We ran DFT-PBEsol on AgCuO2 [C2/m, No. 12] and found that its lowest Γ-point phonon frequency excluding acoustic modes (imaginary reported as negative) is 83.23 cm-1. We ran DFT-r2SCAN on BaPdGe3 [I4mm, No. 107] and found that its lowest Γ-point phonon frequency excluding acoustic modes (imaginary reported as negative) is 99.23 cm-1. We ran MACE-MPA-0 (machine-learned potential) on CrRu3 [Pm-3m] and found that its lowest Γ-point phonon frequency excluding acoustic modes (imaginary reported as negative) is 105.7 cm-1. We ran DFT-PBEsol on Ga5NP4 [I-4] and found that its lowest Γ-point phonon frequency excluding acoustic modes (imaginary reported as negative) is 113.8 cm-1, its direction-averaged optical dielectric constant is 10.48, its average lattice thermal conductivity at 300 K is 67.20 W/m·K, its phonon thermal conductivity perpendicular to the c-axis at 300 K is 67.19 W/m·K, its c-axis lattice thermal conductivity at 300 K is 67.21 W/m·K and its mean phonon thermal conductivity κph at 300 K, excluding phonon-isotope scattering is 71.60 W/m·K. When Ta2WCo [Fm-3m, No. 225] is calculated with DFT-PBEsol, the lowest Γ-point phonon frequency excluding acoustic modes (imaginary reported as negative) is 153.7 cm-1. When Cr4Ga [I4/m] is calculated with MACE-MPA-0 (machine-learned potential), the lowest Γ-point phonon frequency excluding acoustic modes (imaginary reported as negative) is 173.8 cm-1. When zircon LuVO4 is calculated with SevenNet-0+D3(BJ) (machine-learned potential), the lowest Γ-point phonon frequency excluding acoustic modes (imaginary reported as negative) is 87.74 cm-1. When TlSe-type In0.5Ga0.5Te (-2% (110) biaxial strain) is calculated with PET-MAD-S 1.6 (machine-learned potential), the lowest Γ-point phonon frequency excluding acoustic modes (imaginary reported as negative) is -30.07 cm-1. When LiRhTe2 [P-3m1, No. 164] is calculated with PET-OMat-S (machine-learned potential), the lowest Γ-point phonon frequency excluding acoustic modes (imaginary reported as negative) is 129.3 cm-1. When AgHgPO4 [Pc, No. 7] is calculated with DFT-PBEsol, the lowest Γ-point phonon frequency excluding acoustic modes (imaginary reported as negative) is 27.55 cm-1. When Zr2Al [P-62m, No. 189] is calculated with PET-MAD-S 1.6 (machine-learned potential), the lowest Γ-point phonon frequency excluding acoustic modes (imaginary reported as negative) is 106.9 cm-1. We ran MACE-MPA-0 (machine-learned potential) on Sr2LaTaO6 [C2/m] and found that its lowest Γ-point phonon frequency excluding acoustic modes (imaginary reported as negative) is 41.29 cm-1. When Pd4SnBi [F-43m, No. 216] (cell parameters taken from Ag4SnBi) is calculated with PET-MAD-S 1.6 (machine-learned potential), the lowest Γ-point phonon frequency excluding acoustic modes (imaginary reported as negative) is -76.38 cm-1. We ran SevenNet-l3i5 (machine-learned potential) on Pb2Sn2CdTe5 [P3m1, No. 156] and found that its lowest Γ-point phonon frequency excluding acoustic modes (imaginary reported as negative) is 18.67 cm-1. When AlGaTe3 [Cc] (+2% biaxial strain in the (100) plane, other dimensions held) is calculated with DFT-HSE06, the lowest Γ-point phonon frequency excluding acoustic modes (imaginary reported as negative) is 36.43 cm-1. When alpha-CO (at 1.5 GPa) is calculated with rVV10, the lowest Γ-point phonon frequency excluding acoustic modes (imaginary reported as negative) is 50.61 cm-1. When Ta4W [R-3m, No. 166] is calculated with DFT-r2SCAN, the lowest Γ-point phonon frequency excluding acoustic modes (imaginary reported as negative) is 129.0 cm-1. When BeZn3Te4 [I-42m, No. 121] is calculated with DFT-r2SCAN, the lowest Γ-point phonon frequency excluding acoustic modes (imaginary reported as negative) is 63.95 cm-1, the average lattice thermal conductivity at 300 K is 14.81 W/m·K, the phonon thermal conductivity perpendicular to the c-axis at 300 K is 15.23 W/m·K, the c-axis lattice thermal conductivity at 300 K is 13.97 W/m·K and the mean phonon thermal conductivity κph at 300 K, excluding phonon-isotope scattering is 15.51 W/m·K. We ran DFT-PBEsol on Sc2Ag3 [I4/mmm, No. 139] (at 7.5 GPa) and found that its lowest Γ-point phonon frequency excluding acoustic modes (imaginary reported as negative) is 104.1 cm-1. When Ag2ZnPbS4 [I-4] is calculated with DFT-r2SCAN, the lowest Γ-point phonon frequency excluding acoustic modes (imaginary reported as negative) is 30.81 cm-1. We ran DFT-PBEsol on alpha-VIr [Cmmm, No. 65] (uniaxially strained by -2.4% along [010]) and found that its lowest Γ-point phonon frequency excluding acoustic modes (imaginary reported as negative) is 122.9 cm-1. When RePd2 [Cmcm, No. 63] is calculated with DFT-HSE06, the lowest Γ-point phonon frequency excluding acoustic modes (imaginary reported as negative) is 118.3 cm-1. We ran rigid-ion Morse (force field) on ZrGeO4 [I4_1/a, No. 88] (at 5 GPa) and found that its lowest Γ-point phonon frequency excluding acoustic modes (imaginary reported as negative) is 169.9 cm-1. We ran DFT-r2SCAN on BaSrCa2As2O [I4mm, No. 107] and found that its lowest Γ-point phonon frequency excluding acoustic modes (imaginary reported as negative) is 75.81 cm-1.